{"formula": "MoWO5", "sg": "Fmm2", "xc": "PET-OMAD-S (machine-learned potential)", "remark": "doubtful: it relaxed to a cell whose proportions differ from the given one's by over 8%", "V/N [Å³/atom]": 16.4}